Q: What does DFT (r2SCAN) give for Cd3Ga2 [P-3m1] (keeping the Ag3Ga2 lattice) (remark: doubtful)?
A: The density of states within about 0.2 eV of the Fermi energy is 0.308 states/eV per atom.